| Formula | Case | Method | Remark | Defect contribution to the mean phonon scattering rate at 2 THz [ns⁻¹] | Defect contribution to the mean phonon scattering rate at 3 THz [ns⁻¹] | Defect contribution to the mean phonon scattering rate at 4 THz [ns⁻¹] | Defect contribution to the mean phonon scattering rate at 6 THz [ns⁻¹] | Defect contribution to the mean phonon scattering rate at 8 THz [ns⁻¹] | Defect contribution to the mean phonon scattering rate at 12 THz [ns⁻¹] |
|---|---|---|---|---|---|---|---|---|---|
| zinc-blende silicon carbide | vacancy on the Si sublattice, charge state +2, free-carrier scattering neglected, defect concentration 1 × 10²⁰ cm⁻³ | PBEsol (partly with r²SCAN force constants) + T-matrix and Boltzmann transport | the same calculation in r2SCAN missed its lab check on dopants that give free carriers; the defect's scattering is probably a little low; the change in the bonds probably reaches beyond the atoms calculated; rough, as its electronic state depends on the k-points; a lower structure may have been missed; this charge state may not be the stable one; sensitive to a small gap between the defect's levels | 1.4 | 7.6 | 27 | 150 | 200 | 130 |